DFT results

Q: What does DFT-PBEsol give for FePt₂Ni₉ [P4/mmm] (+3% biaxial strain in the (110) plane)?
A: The density of states N(E) averaged over approximately EF ± 0.4 eV is 1.308 states/eV per atom, the spin polarization near EF is -52.69 %, the largest local magnetic moment (spin contribution) is 2.877 μ_B, the energy relative to the unstrained structure is 25.94 meV/atom and the mean biaxial stress (tension positive) is 12.02 GPa.

Q: What does DFT-PBEsol give for InGaPAs [P-4m2] (+1.5% biaxial strain in the (001) plane)?
A: The calculated energy gap is 0.31 eV.